First-principles data

When a two-dimensional structure of MgNi3F8 in R-3m, rhombohedral (1 layer) is calculated with rev-vdW-DF2, the calculated band gap is 1.43 eV. We ran GGA-PBEsol on a (100)-oriented surface of CoCu5Al in I4mm, tetragonal (6.5 Å film) and found that its calculated band gap is 0.00 eV. When a neutral Ge vacancy in Mg3Rh3Ge in R-3m (28-atom cell, from the pure elements) is calculated with HSE (remark: doubtful: it includes the strain energy of another functional's geometry), the formation enthalpy is 3.91 eV. When a (110)-oriented surface of MgCd2Te3 in Cmc21, orthorhombic (4.5 Å film) is calculated with sX-LDA, the calculated lowest direct band-gap energy E_dir is 2.897 eV. We ran vdW-DF-C09 on a (010)-oriented surface of Ba2CaAg2S4 in C2/m, monoclinic (6.1 Å film) and found that its ionization potential (IP) is 2.90 eV. When the neutral silicon vacancy in Nb4ZnSi in P4/mcc, tetragonal (24-atom cell, from the pure elements) is calculated with HSE (remark: doubtful: it includes the strain energy of another functional's geometry), the formation enthalpy is 3.98 eV. We ran WC on gamma-Ba4Ta2O9 in P63/m, hexagonal and found that its calculated largest gap near E_F is 4.149 eV and its calculated occupied-unoccupied gap is 4.149 eV. We ran r²SCANh on CsY2F7 in Cmmm, orthorhombic and found that its calculated largest gap near E_F is 8.498 eV and its calculated occupied-unoccupied gap is 8.498 eV. When a (010)-oriented surface of LaYPt2 in Amm2, orthorhombic (11.5 Å film) is calculated with HSE, the D(E) averaged from about 0.2 eV below to about 0.2 eV above E_F is 0.640 states/eV per atom. We ran r²SCAN on the neutral iridium vacancy in IrCuAl2 in Cmme, orthorhombic (32-atom cell, from the pure elements) and found that its formation enthalpy is 3.65 eV. We ran GGA-PBEsol on the (100) surface of Pd8CuIn2 in C2/m (6.7 Å film) and found that its D(E) averaged from about 0.2 eV below to about 0.2 eV above E_F is 0.717 states/eV per atom. When the (110) surface of SrYO in C2/m (7.8 Å film) is calculated with HSE, the E_vac − E_F is 2.53 eV. We ran HSE on titanium incorporated on the niobium sublattice (site 1 of 6) in Nb4AsP3 in Pmm2, orthorhombic (1 in 16) (remark: doubtful: it includes the strain energy of another functional's geometry) and found that its substitution energy is -0.02 eV. We ran HSE on neutral antisite palladium on the tellurium sublattice (site 3 of 3) in PdTa2Te6 in C2/m, monoclinic (27-atom cell, from the pure elements) (remark: doubtful: it includes the strain energy of another functional's geometry) and found that its formation enthalpy is 0.94 eV. We ran HISS on a (010)-oriented surface of Mg5Rh6Bi in Cmmm, orthorhombic (19.8 Å film) and found that its calculated band gap is 0.00 eV. We ran r²SCAN+D3(BJ) on a (10-10)-oriented surface of Pd5Zn in P-62m, hexagonal (8.2 Å film) and found that its calculated band gap is 0.00 eV. We ran GGA-PBEsol on ScAuIn in P-62m and found that its D(E) averaged from about 0.2 eV below to about 0.2 eV above E_F is 0.319 states/eV per atom, its G_VRH is 54.76 GPa, its Hill-averaged Young's modulus is 140.2 GPa, its single-crystal elastic constant C11 is 192.1 GPa, its single-crystal elastic constant C12 is 73.17 GPa and its single-crystal elastic constant C13 is 80.10 GPa. We ran GAM on a (100)-oriented surface of InGaNSb in Pmn21, orthorhombic (9.6 Å film) (remark: doubtful: it includes the strain energy of another functional's geometry) and found that its surface formation energy is 0.10 J/m2. When a (010)-oriented surface of SnPtO4 in Cmmm, orthorhombic (13.2 Å film) is calculated with optB88-vdW (remark: doubtful), the E_vac − E_F is 6.36 eV. We ran HSE on a (11-20)-oriented surface of YScAu2Ge2 in P3m1, trigonal (8.7 Å film) and found that its calculated band gap is 0.22 eV. When the neutral calcium vacancy (3-fold site) in Ca2S in R-3m, rhombohedral (24-atom cell, Ca-rich) is calculated with PET-MAD-S 1.6 (machine-learned potential), the formation enthalpy is 1.65 eV. We ran GGA-PBEsol on a slab cut parallel to the (10-10) plane of Ti3Pd3Ge2Si (about 11 Å thick (on the ordered crystal's own axes), with Ta for the outermost Ge) and found that its D(E) averaged from about 0.2 eV below to about 0.2 eV above E_F is 1.056 states/eV per atom. When the neutral phosphorus vacancy (site 1 of 5) in In5GaP5As in Pmm2, orthorhombic (24-atom cell) is calculated with r²SCAN, the average outward displacement of the defect's nearest neighbors is -0.144 Å and the maximum host-atom displacement is 0.810 Å. When a (010)-oriented surface of Ga3Al2P2Sb3 in Cm, monoclinic (8.3 Å film) is calculated with HSE, the calculated band gap is 1.49 eV.